HfGeSi<sub>2</sub>O<sub>8</sub> (space group Pmmm)
functional: GLLB-SC
calculated band gap: 3.91 eV